DFT results

We ran r²SCAN+rVV10 on orthorhombic Sc$_2$ZrS$_4$ (space group #65) and found that its volume is 19.6 Å³ per atom.
We ran r2SCAN on orthorhombic MnCoB$_4$ (space group #31) and found that its magnetic moment is 0.00 μB per atom.
When tetragonal VMn$_4$B$_3$ (space group #140) (double counting: fixed, bands: r2scan, kelvin: 600) is calculated with r²SCAN+DMFT at 600 K with a fixed double counting, paramagnetic, the paramagnet's gap by DMFT is 0.0 eV, the paramagnet's largest lasting local moment along one axis by DMFT is 0.70 μB and the largest instantaneous local moment along one axis by DMFT is 2.04 μB.
We ran r²SCAN+rVV10 on HfSn3O5 (space group Pcca) and found that its formation energy is -2.19 eV per atom.
When orthorhombic Ba$_2$Sm$_2$Mn$_4$O$_{11}$ (space group #72) is calculated with r2SCAN (remark: 4f moments left out), the magnetic moment is 0.00 μB per atom.
We ran r2SCAN on orthorhombic LiTa$_2$NbO$_8$ (space group #65) and found that its magnetic moment is 0.00 μB per atom.
When monoclinic WP$_2$Se$_7$ (space group #5) is calculated with r²SCAN+rVV10, the density is 4.53 g/cm³, the energy above competing phases is 137 meV/atom and the cohesive energy is 3.52 eV/atom.
When triclinic V$_2$P$_4$S$_{13}$ (space group #2) is calculated with the RPA on the spins' coupling (on r²SCAN+U's orbitals) (remark: too small to rank the orders), the lead of parallel spins by the RPA is -1 meV per magnetic atom.
We ran r2SCAN on tetragonal Ba$_4$Mn$_2$TiSbO$_{11}$ (space group #109) and found that its density is 6.26 g/cm³, its energy above competing phases is 46 meV/atom and its cohesive energy is 5.49 eV/atom.
We ran r2SCAN on tetragonal Ca$_2$NiH$_6$ (space group #139) and found that its volume is 9.1 Å³ per atom.
When monoclinic Ag$_3$AlP$_2$ (space group #6) is calculated with r²SCAN+rVV10, the energy above competing phases is 69 meV/atom.
We ran r2SCAN on tetragonal Zr$_2$GeN$_4$ (space group #137) and found that its magnetic moment is 0.00 μB per atom.
When orthorhombic BaY$_3$InSi$_2$ (space group #26) is calculated with r2SCAN, the density is 4.82 g/cm³, the energy above competing phases is 33 meV/atom, the cohesive energy is 4.44 eV/atom and the states at Fermi level is 0.52 per eV per atom.
When orthorhombic K$_2$CoO$_3$ (space group #64) is calculated with r2SCAN, the shear modulus is 20 GPa and the Young's modulus is 51 GPa.
When rhombohedral MoFe (space group #166) (double counting: fixed, bands: r2scan, kelvin: 600) is calculated with r²SCAN+DMFT at 600 K with a fixed double counting, paramagnetic, the paramagnet's gap by DMFT is 0.0 eV, the paramagnet's largest lasting local moment along one axis by DMFT is 0.84 μB and the largest instantaneous local moment along one axis by DMFT is 2.01 μB.
We ran r2SCAN on triclinic CaSiAs$_2$S$_6$ (space group #2) and found that its magnetic moment is 0.00 μB per atom.